First-principles data

Calculations on Sn(NMe2)4 adsorbed on TiN(111), with a full layer of O in the places of the next N, and H on one O in three (coverage 1.08 per nm², intact) with r²SCAN+rVV10 (remark: an idealized termination; at best metastable, as a reacted form is lower in r2SCAN+rVV10) yield a closest nonbonded contact between adsorbate H and surface Ti of 3.21 Å.